{"formula": "ordered AgCd₀.₅Zn₁.₅GaS₄", "sg": "P1", "case": "at 8 gigapascals", "xc": "r²SCAN", "mean electron effective mass [m_e]": 0.20}
{"formula": "MgGeZn4O6", "sg": "P3", "case": "on the lattice of MgCdZn4O6", "xc": "PBEsol", "remark": "doubtful: a control may not isolate what it is meant to, or may not be quite as described", "mean electron effective mass [m_e]": 0.94}